Calculations on GeSb2S2Te2 in I-4m2 with PET-MAD-S 1.6 (machine-learned potential) yield a V/N of 28.3 Å³ per atom.
With rev-vdW-DF2, we obtain for Hf4SSe7 in Cm a harmonic average of the effective mass of holes over crystal directions of 0.290 m_0.
Calculations on Pt (under biaxial strain of +2.4% in the (111) plane) with PBE (remark: doubtful: it includes the strain energy of another functional's geometry) yield an energy relative to the unstrained structure of -9.109 meV atom⁻¹.
With r2SCAN+rVV10, we obtain for PbHgSe2 in P-6m2 (remark: doubtful: it includes the strain energy of another functional's geometry) a formation enthalpy of -0.19 eV atom⁻¹.
Calculations on ZrSi₃C₄ in P3m1 with r2SCAN+rVV10 yield a calculated Eg of 0.90 eV.
With vdW-DF-cx, we obtain for SnGeC₃ in Cm a mean density of states in a window of roughly ±0.2 eV centred on EF of 0.051 states/eV per atom.
With PBE, we obtain for VZn2Al in P4/mmm (-1% biaxial strain in the (100) plane) a mean density of states in a window of roughly ±0.2 eV centred on EF of 0.344 states/eV per atom, an average Fermi velocity of 4.352 10⁵ m/s, an energy relative to the unstrained structure of 2.396 meV atom⁻¹ and an average in-plane stress (tensile positive) of -2.499 GPa.
With HSE06@PBE, we obtain for LaPb₂NbO₆ in Amm2 (under biaxial strain of -0.75% in the (001) plane) a calculated Eg of 3.94 eV.